RbAsF<sub>6</sub> [R-3]
functional: DFT-r2SCAN
mean electron effective mass: 0.86 electron masses

WSeO<sub>6</sub>, free-standing 2D crystal
functional: HSEsol
computed band gap: 0.00 eV